Computed values

We ran r2SCAN+rVV10 on C13H11N3O2 (space group Cc, No. 9) and found that its electron DOS effective mass is 6.3 m₀, its 300 K effective density of conduction-band states NC is 3.9e+20 cm^-3, its E_CB2 − E_CB1 is 0.00 eV, its valence-band hole effective mass is 4.3 m₀, its m*_DOS,h is 4.2 m₀ and its effective DOS Nv (T = 300 K) is 2.2e+20 cm^-3.

When Sr4N2AtBr (space group R-3m, No. 166) is calculated with r2SCAN shifted to the HSE06 gap with spin–orbit coupling, the long-wavelength index of refraction is 2.23, the high-frequency dielectric constant is 4.99, the index of refraction at 589 nm is 2.40, the Δn(λ → ∞) is 0.042, the Δn at 589 nm is 0.040 and the energy at which direct absorption first reaches 1 per micrometre is 2.73 eV.

When UNa3F7 (space group Cm, No. 8) is calculated with r2SCAN+U, the VB1–VB2 splitting in the spin channel of the VBM is 0.11 eV.

When Sc4MgSe5 (space group I4/m, No. 87) is calculated with r2SCAN, the Sc 3d contribution to N(EF) in states per eV per Sc atom is 1.16 and the Se 4p contribution to N(EF) in states per eV per Se atom is 0.062.

We ran r2SCAN on Ba2Au4AlSi3 (space group P-4m2) (remark: metallic, and in good metals electrons carry most of the heat) and found that its ratio of bulk modulus to shear modulus is 1.95, its speed of longitudinal sound waves is 3.88 km/s, its shear wave velocity is 2.14 km/s, its mean acoustic wave velocity is 2.39 km/s, its TD is 256 K and its glass limit of κ_lat is 0.59 W m⁻¹ K⁻¹.

We ran r2SCAN on Bi2Rh2Mg (space group Pmmn, No. 59) and found that its free-carrier plasma frequency is 3.71 eV, its rms band velocity at the Fermi level is 4.88 ×10⁵ m/s, its product of electrical resistivity ρ and carrier mean free path λ is 19.0 ×10⁻¹⁶ Ω m², its minimum unscreened plasma frequency is 2.87 eV, its plasma frequency along the direction where it is highest is 4.35 eV and its ρ0λ along the best axis is 14.2 ×10⁻¹⁶ Ω m².

When C13H21ClO4 (space group P-1, No. 2) is calculated with r2SCAN+rVV10, the Vzz at the Cl nucleus is 33.1 ×10²¹ V/m², the asymmetry parameter of the electric field gradient at Cl is 0.01, the magnitude of CQ(Cl) is 65.3 MHz and the highest Cl NQR frequency is 32.7 MHz.

We ran r2SCAN+rVV10 on PtZr6Br15 (space group Im-3m) and found that its Vzz at the Pt nucleus is 0.00 ×10²¹ V/m², its Vzz at the Zr nucleus is -5.50 ×10²¹ V/m², its asymmetry parameter of the electric field gradient at Zr is 0.00, its magnitude of CQ(Zr) is 23.4 MHz and its highest Zr NQR frequency is 7.03 MHz.

We ran r2SCAN+U on Co2V3WP6O24 (space group P1, No. 1) and found that its spin splitting between the valence band edges is 0.06 eV and its absolute difference between majority- and minority-spin CBM energies is 0.21 eV.

When V2ThHgO8 (space group I-4m2, No. 119) is calculated with r2SCAN, the Vzz at the Th nucleus is 12.6 ×10²¹ V/m², the asymmetry parameter of the electric field gradient at Th is 0.00, the magnitude of CQ(Th) is 945 MHz and the highest Th NQR frequency is 284 MHz.

We ran r2SCAN on SnAl3Cu4La2 (space group P-4m2, No. 115) and found that its Cu–Al nearest-neighbor distance is 2.47 Å, its Cu–Sn nearest-neighbor distance is 2.62 Å and its La–Cu nearest-neighbor distance is 3.28 Å.

We ran r2SCAN+rVV10 on RbIO2Cl2 (space group Cmcm, No. 63) and found that its O 2p electron count per atom (filled states) is 4.9 and its normalized first moment of the occupied O 2p projected density of states about the VBM is -1.70 eV.